According to rev-vdW-DF2//r2SCAN+rVV10, CH3 adsorbed on Si(111), with one H on each top Si atom (coverage 0.87 per nm², reacted: CH4 (with H from the surface, unbound)) (remark: not checked against measurements; other products may be lower) has a reactive adsorption energy relative to the gas-phase molecule (negative = exothermic) of -1.41 eV.
According to RPBE ΔSCF on r2SCAN+rVV10 geometries, an F atom (in F2S; bonded to S; F-S 1.62 Å) of reacted SF4 (split into F2S (on Ni) and 2 × F (on Si)) on clean NiSi(010) (Pnma setting, b the shortest axis) (adsorbed at an areal density of 0.89/nm²) (remark: its lab check passed, but had no case like this; the thin slab distorts; the surface is metastable, as it has a lower form; other products may be lower) has a F 1s binding energy (referenced to the Fermi level, calibrated to one measured line) of 685.17 eV.
According to HSE06 on r2SCAN geometries, an extra Rh atom in amorphous GeSe2 (mean over cells' lowest sites) (remark: not checked against measurements; a learned potential made the glass; the guest binds to a flaw of the glass in some cells; an electronic state is unsure) has an ε(+/0) − E_v of 0.91 eV and an ε(0/-) − E_v of 1.04 eV.
According to DFT-r2SCAN, the 15 non-hydroxyl O atoms (those within 4 Å of the defect) at interstitial H (charge +1; as a hydroxyl; nearest metals Ga at 2.4 Å, Ga at 2.4 Å, In at 2.8 Å, In at 2.9 Å and Ga at 3.0 Å) in amorphous InGaO_x (In/Ga = 1/1) (remark: not checked against measurements; a learned potential made the glass; includes a lasting rearrangement of the glass; without the cell's charged background, about 0.2 eV higher per unit of positive charge) has a mean O 1s binding energy shift in the initial-state approximation, relative to the same atoms without the defect of 0.19 eV.
At the DFT-HSE06 level, a P vacancy near the Al₂O₃/InP(001) (In-terminated) interface (1.9 Å into the InP from interface 2, the lower cation-terminated (001) face of InP against Al2O3, at a site bonded to 4 In) (remark: one site in one model; one charge is only metastable; includes a wider rearrangement of the stack; this method missed its lab check; includes rebonding) shows a ΔQ between the relaxed geometries of charge states 0 and -3 of 27.6 amu^½ Å.
At the PBE0-D3(BJ)//ωB97X-D3(BJ) level, the gas-phase dissociative electron attachment e⁻ + SbMe2(NEt2) → SbMe(NEt2)⁻ + CH3 (remark: not checked against measurements) shows a thermochemical reaction threshold ΔE(0 K) of 1.47 eV.
At the r2SCAN on r2SCAN+rVV10 geometries level, a surface N atom (bonded to 3 Ti, and to W of the adsorbate; 0.3 Å above the adsorbate-free surface's top heavy atom) beside the adsorbed product of the step N-H* + WF6 → N-WF5* + HF on NH/TiN(111) (1 ML, bulk-continuation N sites) (adsorbed at an areal density of 1.08/nm²) (remark: an idealized termination; the product may have lower forms) shows a net Bader charge of the nitrogen atom in the ground state of -1.48 e and a Bader charge on N in the core-hole state, including the charge of the hole of -1.29 e.
At the rev-vdW-DF2 level, solid Fe(C10H16NO2)(hmds) (C10H16NO2 has SMILES CC([O-])=CC(C)=NCC1CCCO1) (molecular crystal, SG P21/c, 4 f.u./primitive cell) shows a ρ of 1.258 g/cc and a length of the unique-axis lattice vector of 9.357 Å.
At the ωB97M-V/SMD//B3LYP-D4 level, the fourth intermediate in the aqueous cleavage of the Si-N bond of Si(NHSiH3)F2-NHSiH3 (a cluster model of silicon nitride) by H2F3⁻ (3 further explicit waters, etchant at 1 mol/L, associative path; at this point: adduct) shows a Wiberg bond order (WBO) of the silicon–nitrogen bond to the leaving group of 0.45, a charge of the central Si in Knizia's intrinsic atomic orbital scheme of 1.95 e and an IAO partial charge of the leaving nitrogen atom of -0.95 e.
According to optB88-vdW//rev-vdW-DF2, the loss of one H atom from adsorbed CH₃C(CH₃)OH to the Pt(111) surface, leaving CH₃C(CH₃)O* and H* (remark: not checked against measurements) has a reaction energy at infinite separation of the adsorbed species of 0.19 eV.
According to PW6B95-D3(BJ)//ωB97X-D3(BJ), the product complex of the gas-phase abstraction CoH(PF3)4 + OH → Co(PF3)4 + H2O (doublet) (remark: not checked against measurements) has a H − H(separated reactants) at 298 K of -242.0 kJ mol⁻¹.
According to DFT-HSE06, a Na-for-Al substitution in aluminum nitride (charge 0, spin 1, about Cs symmetry, nucleus: N with 3 Al at 1.88 to 1.91 Å and 1 Na at 2.21 Å, with the most spin, mean of 2 alike) has a ¹⁴N Fermi contact hyperfine constant of 10.1 MHz, a ¹⁴N dipolar HFCC A_dip (A∥ = A_iso + 2A_dip) of 17.9 MHz, a ¹⁴N nuclear quadrupole coupling constant of 5.34 MHz, a quadrupole asymmetry parameter of 0.03, a spin-up minus spin-down electron count in the atom's Voronoi cell of 0.761 electrons and a net s-electron spin within the atom's projector augmented-wave sphere of 0.017 electrons.
According to PBEsol on HSE06 geometries, a W-for-Hf substitution complexed with the Hf vacancy in monoclinic hafnium oxide (charge -3, spin 1/2, about C1 symmetry, nucleus: Hf with 7 O at 2.04 to 2.23 Å, 3.44 Å from the atom with the most spin) has a spin-up minus spin-down electron count in the atom's Voronoi cell of 0.009 electrons.
At the r2SCAN molecular dynamics level, one impact of a neutral 25 eV Ar atom on β-Si₃N₄(0001) slab with 6.0 F atoms and 6.0 NH groups per nm² (θ = 0° from the surface normal, impact parameter b = 0.15 Å (H, height 0.7 Å) and 0.52 Å (N, depth 0.2 Å), T_slab = 0 K, depth = 0 at the topmost host atom, negative above) (remark: the slab is thin for this impact; one trajectory, not a mean) shows an instantaneous penetration depth of the projectile at 40.6 fs of -0.52 Å, an instantaneous penetration depth of the projectile at 74 fs of -0.32 Å, an instantaneous penetration depth of the projectile at 102.5 fs of -0.83 Å, an instantaneous penetration depth of the projectile at 123.4 fs of -1.39 Å, an instantaneous penetration depth of the projectile at 161 fs of -2.55 Å and an instantaneous penetration depth of the projectile at 178.7 fs of -3.12 Å.
At the r2SCAN-D4//ωB97X-D3(BJ) level, an intermediate of the gas-phase abstraction IrF6 + GeH3 → IrF5 + GeH3F (triplet, with both the old and the new bonds, off the path) (remark: not checked against measurements; strong spin-orbit coupling is left out) shows a H − H(separated reactants) at 298 K of -275.5 kJ mol⁻¹.
At the r2SCAN+rVV10 level, the ligand transfer F* + AlCl(CH3)2 → CH3* + AlFCl(CH3), which hands CH3 to a top Al atom (originally bonded to 2 O and 2 F; already with 1 CH3 in place of as many F) on fluorinated α-Al₂O₃ (0001) surface with an F coverage of 10.2 nm⁻² (1.37 nm² surface cell) (remark: the saddle may be that of another motion; the starting surface has a lower form) shows an atomic charge of the reacting F atom at the transition state from Bader analysis of -0.94 e and an atomic charge of the reacting C atom at the transition state from Bader analysis of -0.63 e.